a-Ga-Zn-O (cation ratio Ga:Zn = 5:1), Ga atom (with a share of the trapped electrons; neighbours O at 1.90, 1.93 and 1.94 Å; nearest metal Ga at 2.63 Å; 1.68 Å from the defect) at an O vacancy (charge 0; the missing O was bonded to 3 Ga; nearest metals Ga at 1.6 Å, Ga at 1.7 Å, Ga at 2.3 Å, Ga at 3.2 Å and Ga at 3.3 Å); r²SCAN (remark: such values missed their lab check; a learned potential made the glass; includes a lasting rearrangement of the glass); ⁷¹Ga C_Q -15.9 MHz; ηQ 0.39
amorphous In-Ga-Zn oxide (In:Ga:Zn = 10:1:1), Ga atom (bonded to 4 O; 3.36 Å from the defect) at interstitial H (charge +1; as a hydroxyl; nearest metals In at 2.8 Å, Zn at 2.8 Å, In at 2.9 Å, Ga at 3.4 Å and In at 3.7 Å); HSE06 on r2SCAN geometries (remark: such values missed their lab check; a learned potential made the glass; includes a lasting rearrangement of the glass); ⁷¹Ga C_Q 27.1 MHz
a-In-Ga-O (cation ratio In:Ga = 2:1), Ga atom (bonded to 4 O; to 5 O without the defect; 3.18 Å from the defect) at an O vacancy holding one H (charge -1; as H on metal; the missing O was bonded to 1 In and 2 Ga; nearest metals In at 1.7 Å, Ga at 1.9 Å, Ga at 2.4 Å, In at 3.2 Å and Ga at 3.4 Å); LAK on r2SCAN geometries (remark: such values missed their lab check; a learned potential made the glass; it may ionize in a larger cell; metals trap two of the electrons, and in HSE06 such forms are almost never as stable as charge +1; the sign means little, as η is near 1); ⁷¹Ga C_Q -19.0 MHz
amorphous oxide with a metal composition of In:Ga:Zn = 3:2:1, Ga atom (bonded to 4 O; 2.33 Å from the defect) at interstitial H (charge -1; as a hydroxyl; nearest metals Ga at 2.3 Å, Ga at 2.6 Å, Zn at 2.6 Å, Ga at 2.7 Å and In at 2.9 Å); HSE06 on r2SCAN geometries (remark: such values missed their lab check; a learned potential made the glass; it may ionize in a larger cell; metals trap two of the electrons, and in HSE06 such forms are almost never as stable as charge +1); ⁷¹Ga C_Q 26.1 MHz